DFT results

Task: estimate the DFT (LDA) result for FeB-type ZrGe.
Answer: volume per atom 18 Å^3/atom

Q: What does Stillinger-Weber (force field) give for ordered Zn₀.₅Hg₀.₅Se₀.₅Te₀.₅ in R3m?
A: The volume per atom is 28 Å^3/atom.

Q: What does rigid-ion Morse (force field) give for NiAs-type BaO in P63/mmc (-0.5% biaxial strain in the (0001) plane)?
A: The volume per atom is 21 Å^3/atom.

Q: What does PBE+D3 give for Cs₂LiInBr₆ in Fm3̄m?
A: The volume per atom is 34 Å^3/atom.

Task: estimate the SevenNet-0 (machine-learned potential) result for InGaAlAs3 in P3m1 (+0.75% uniaxial strain along [11-20]).
Answer: volume per atom 26 Å^3/atom

Q: What does SevenNet-0 (machine-learned potential) give for ordered HgS₀.₂₅Se₀.₂₅Te₀.₅ in Pm (at p = 1.5 GPa)?
A: The volume per atom is 32 Å^3/atom.

Q: What does SevenNet-l3i5 (machine-learned potential) give for Ni₃Sb₂PCl in C2 (uniaxial strain ε = -3% along [001])?
A: The volume per atom is 17 Å^3/atom.

Task: estimate the GFN1-xTB (tight binding) result for GaB₅As₆ in Pmm2 (uniaxial strain ε = -2% along [001]).
Answer: volume per atom 14 Å^3/atom